Calculations on the reaction Mo((CH3)3CN)2(N(CH3)2)2* → Mo((CH3)3CN)2(CH3NCH2)(N(CH3)2)* + H* on Mo(111) with harmonic transition-state theory on rev-vdW-DF2 (remark: this method missed its lab check on barriers) yield a log10 of the forward rate constant in s⁻¹ (200 °C) of 12.4, a log10 of the forward rate constant in s⁻¹ (300 °C) of 12.5, a log10 of the forward rate constant in s⁻¹ (400 °C) of 12.5, a log10 of the backward rate constant in s⁻¹ (300 °C, per site at unit coverages) of 3.7 and a log10 of the reaction probability per collision from the gas (300 °C) of 0.0.
Calculations on conversion of the ring species cyclo[CH2CH2CH2CH2CH2CH2CHCH]* to cyclo[CH2CH2CH2CHCH2CH2CHCH]* with release of H* onto Ru(0001) with harmonic transition-state theory on optB88-vdW//rev-vdW-DF2 (remark: the same calculation in rev-vdW-DF2 missed its lab check on barriers) yield a log10 of the forward rate constant in s⁻¹ (200 °C) of 4.9, a log10 of the forward rate constant in s⁻¹ (300 °C) of 6.2, a log10 of the forward rate constant in s⁻¹ (400 °C) of 7.1, a log10 of the backward rate constant in s⁻¹ (300 °C, per site at unit coverages) of 6.2 and a log10 of the reaction probability per collision from the gas (300 °C) of 0.0.